Calculated properties

## Cl-covered Si(001)-2×1, strained by +1.5% in its plane, reaction SiCl2(g) + Cl* → SiCl3* (insertion in a surface bond) at a surface Si atom, in-plane supercell area 2.44 nm²
transition-state theory on HSE06-D3(BJ)//r2SCAN+rVV10 results
remark: not checked against measurements
log k (base 10, s⁻¹) referenced to the adsorbed state, T = 800 °C: 10.1
log k (base 10, s⁻¹) referenced to the adsorbed state, T = 1000 °C: 10.4